Q: What does r2SCAN+rVV10 give for cobalt distannide (space group I4/mcm)?
A: The D(E) averaged from about 0.2 eV below to about 0.2 eV above EF is 0.438 states/eV per atom.